HSE12+SOC run on In3Al2NP4(010) surface (Cm, no. 8), 5.9 Å slab finished: theoretical smallest direct gap = 1.918 eV
DFT-r2SCAN run on ordered K1.5Na1.5Bi(11-20) surface (P3m1, no. 156), 5.6 Å slab finished: electron affinity = 2.07 eV